DFT (PBEsol) predicts that neutral Pd on the P site in CrPt₄PdP [P4/mmm] (relative to the pure elements, supercell of 28 atoms) has a formation enthalpy of 2.97 eV.

PET-OMat-S (machine-learned potential) predicts that a neutral missing Se atom in Nb₄GaTe₆Se₂ [Imm2] (relative to the pure elements, supercell of 26 atoms) has a formation enthalpy of 3.57 eV.

hybrid DFT (HSE06) predicts that a neutral Mo vacancy (site 2 of 2) in Nb5Mo3 [P4/mmm] (32-atom cell, Nb-rich) (remark: doubtful: it includes the strain energy of another functional's geometry) has a formation enthalpy of 2.76 eV.

DFT (LDA) predicts that a neutral missing O atom (next to 1 H) in Li₃HTeO₄ [P2₁/m] (relative to the pure elements, supercell of 36 atoms) (remark: doubtful: it includes the strain energy of another functional's geometry) has a formation enthalpy of 4.51 eV.

PET-OMat-S (machine-learned potential) gives a neutral missing Mn atom in HfMn₄Al [F4̄3m] (relative to the pure elements, supercell of 24 atoms) a formation enthalpy of 1.85 eV.

r2SCAN+rVV10 predicts that a neutral missing Co atom in ScIrCoB₂ [I4̄m2] (relative to the pure elements, supercell of 25 atoms) has a formation enthalpy of 2.03 eV.

r2SCAN+D3(BJ)-ATM predicts that neutral Mg on the Zn site (site 2 of 5) in Mg₂CdZn₅O₈ [R3m] (relative to the pure elements, supercell of 48 atoms) has a formation enthalpy of -2.47 eV.

PET-OMat-S (machine-learned potential) predicts that a neutral Pd-on-Zr antisite (5-fold site) in HfZr2Pd4As4 [P1] (33-atom cell, from the pure elements) has a formation enthalpy of 2.16 eV.

DFT (r2SCAN) gives a neutral missing Co atom in BaCoO₂ [P3₁21] (relative to the pure elements, supercell of 36 atoms) (remark: doubtful) a formation enthalpy of 0.12 eV.

hybrid DFT (HSE06) gives a neutral Pd vacancy (site 3 of 3) in Lu3Pd4 [R-3] (28-atom cell, Lu-rich) (remark: doubtful: it includes the strain energy of another functional's geometry) a formation enthalpy of 0.05 eV.

hybrid DFT (HSE06) gives a neutral Ge-on-As antisite (5-fold site) in La2Ir4GeAs3 [P-4m2] (30-atom cell, from the pure elements) (remark: doubtful: it includes the strain energy of another functional's geometry) a formation enthalpy of -0.04 eV.

DFT (r2SCAN) predicts that a neutral C interstitial in LuPtAl [Pnma] (24-atom cell, from the pure elements) has a formation enthalpy of 1.44 eV.

r2SCAN+D3(BJ) gives a neutral missing S atom (next to 1 Pt and 2 Sn) in TiSn₂PtS₈ [P2/m] (relative to the pure elements, supercell of 24 atoms) a formation enthalpy of 1.88 eV.

hybrid DFT (HSE06) predicts that a neutral missing Br atom (site 4 of 7) in CsBi₂Br₇ [P1̄] (relative to the pure elements, supercell of 40 atoms) has a formation enthalpy of 2.35 eV.

OFR2 gives a neutral missing Se atom (site 1 of 3) in SnGe₆Se₃Te₄ [Cm] (relative to the pure elements, supercell of 42 atoms) (remark: doubtful: it includes the strain energy of another functional's geometry) a formation enthalpy of 2.86 eV.

r2SCAN+D4 gives neutral P on the Al site in InGaAlP₃ [Cc] (relative to the pure elements, supercell of 36 atoms) a formation enthalpy of 3.51 eV.

MACE-MPA-0+D3(BJ) (machine-learned potential) gives a neutral Al vacancy (site 5 of 5) in Ga2Al5P5As2 [Cm] (28-atom cell, from the pure elements) a formation enthalpy of 3.52 eV.

BEEF-vdW predicts that a neutral native Fr interstitial in Fr₂Ni₃S₄ [Fmmm] (relative to the pure elements, supercell of 36 atoms) (remark: doubtful: it includes the strain energy of another functional's geometry) has a formation enthalpy of 1.99 eV.

r2SCAN+SOC gives a neutral Pt vacancy (next to 4 Pd and 8 Pt) in Pt6PdSn [P4/mmm] (32-atom cell, from the pure elements) (remark: doubtful: it includes the strain energy of another functional's geometry) a formation enthalpy of 1.52 eV.

OFR2 predicts that a neutral H interstitial in K2NaCdF6 [I4/m] (30-atom cell, from the pure elements) (remark: doubtful: it includes the strain energy of another functional's geometry) has a formation enthalpy of -3.12 eV.

DFT (PBEsol) predicts that a neutral native W interstitial in Ta₃WC₃ [R3m] (relative to the pure elements, supercell of 28 atoms) has a formation enthalpy of 9.45 eV.

PET-OMat-S (machine-learned potential) gives a neutral missing Sn atom in a sheet of Sn₂PtS₆ (relative to the pure elements, supercell of 27 atoms) a formation enthalpy of 4.42 eV.

SevenNet-0 (machine-learned potential) predicts that a neutral missing Sn atom (site 3 of 4) in ordered Sn₀.₄Si₀.₁Ge₀.₅ [Cm] (relative to the pure elements, supercell of 30 atoms) has a formation enthalpy of 0.72 eV.

DFT (LDA) gives neutral Li on the Y site in scheelite lithium yttrium fluoride (relative to the pure elements, supercell of 24 atoms) (remark: doubtful: it includes the strain energy of another functional's geometry) a formation enthalpy of 13.50 eV.

PET-MAD-S 1.6 (machine-learned potential) gives a neutral native La interstitial in La₃SeS₂ [P3̄m1] (relative to the pure elements, supercell of 24 atoms) a formation enthalpy of 5.32 eV.

PET-OMat-S (machine-learned potential) gives a neutral missing Mg atom in MgRuSi₄ [Fmmm] (relative to the pure elements, supercell of 24 atoms) a formation enthalpy of 0.52 eV.

r2SCAN+rVV10 predicts that neutral Cu on the Mo site (next to 12 Al) in Mo₂CuAl₉ [P312] (relative to the pure elements, supercell of 36 atoms) has a formation enthalpy of 1.59 eV.

SevenNet-0 (machine-learned potential) predicts that a neutral native vanadium interstitial in RbMnVBr₆ [P312] (relative to the pure elements, supercell of 27 atoms) has a formation enthalpy of -0.63 eV.

r2SCAN+D3(BJ)-ATM predicts that neutral Cu on the La site (12-fold site) in La₃PdCu₃ [Imm2] (relative to the pure elements, supercell of 35 atoms) has a formation enthalpy of 3.10 eV.

hybrid DFT (HSE06) predicts that neutral O at an interstitial site in Pd₆AgSb [P4/mmm] (relative to the pure elements, supercell of 32 atoms) (remark: doubtful: it includes the strain energy of another functional's geometry) has a formation enthalpy of 0.98 eV.

DFT (PBEsol) gives a neutral missing Sc atom (site 3 of 3) in Sc₅PS₄ [Immm] (relative to the pure elements, supercell of 30 atoms) a formation enthalpy of 2.41 eV.

MACE-MPA-0 (machine-learned potential) predicts that neutral Si on the Ge site (site 3 of 6) in ordered Ge₀.₇₅Si₀.₂₅ [R3m] (72-atom host supercell, Ge-rich regime) has a formation enthalpy of -0.09 eV.